Calculated properties

rev-vdW-DF2 gives a neutral antimony-on-germanium antisite (Sb_Ge) in GeSb2Te4 (Pbam, #55) (28-atom supercell, elemental reference states) a formation energy of 0.18 eV.